Calculated properties

With optB88-vdW, we obtain for a neutral palladium monovacancy (site 3 of 3) in LaPd6Cu6 intermetallic (space group C2/m) (pure-element reservoirs, 26-atom supercell) (remark: doubtful: it includes the strain energy of another functional's geometry) a formation energy of 1.4 eV.
With PET-OMat-S (machine-learned potential), we obtain for a neutral hydrogen interstitial defect in HfPd2Ag intermetallic (space group P4/mmm) (pure-element reservoirs, 32-atom supercell) a formation energy of 0.3 eV.
With AM05, we obtain for calcium ruthenium platinum silicide (Ca2RuPt3Si4) (space group P-4m2) a near-Fermi-level density of states (DOS, window half-width ≈ 0.4 eV) of 0.383 states/eV per atom.
Calculations on the (0001) face of BaPb3 intermetallic (space group R-3m) (22.9 Å slab) with HSE12s (remark: doubtful: it includes the strain energy of another functional's geometry) yield a surface formation energy of 0.4 J/m^2.
Calculations on a neutral O vacancy (next to 1 Co and 2 Mn) in a sheet of Mn2CoO6 (27-atom cell) with HISS (remark: not the ground state; doubtful: the cell's symmetry or starting geometry may have kept it from a lower structure) yield an electron affinity of 6.9 eV.
Calculations on a neutral antimony monovacancy (site 1 of 3) in Sc6Sb5Se (space group C2/m) (pure-element reservoirs, 36-atom supercell) with MACE-MPA-0 (machine-learned potential) yield a formation energy of 2.8 eV.
With r2SCAN+SOC, we obtain for a tin-for-molybdenum substitution in β-MoB2 (space group R-3m) (sublattice concentration 1/8) (remark: doubtful: it includes the strain energy of another functional's geometry) an energy of substitution of 5.4 eV.
With GAM, we obtain for Ba2Sr4Te5S (space group P-1) a calculated band gap of 1.9 eV.
With HSE06, we obtain for HfZr4In intermetallic (space group P2/m) a calculated band gap of 0.0 eV.
With HSE06, we obtain for the (111) face of Cu3Au-type PtNi3 (8.3 Å slab) a near-Fermi-level density of states (DOS, window half-width ≈ 0.2 eV) of 0.338 states/eV per atom, a DOS spin polarization near EF of -1.83 % and a max. atomic spin moment ms of 1.163 Bohr magnetons.
Calculations on orthorhombic TiNiSi with r2SCAN yield a near-Fermi-level density of states (DOS, window half-width ≈ 0.4 eV) of 0.477 states/eV per atom.
With r2SCAN, we obtain for a neutral phosphorus monovacancy in chromium palladium phosphide (CrPd5P) (space group P4/mmm) (pure-element reservoirs, 28-atom supercell) a formation energy of 3.2 eV.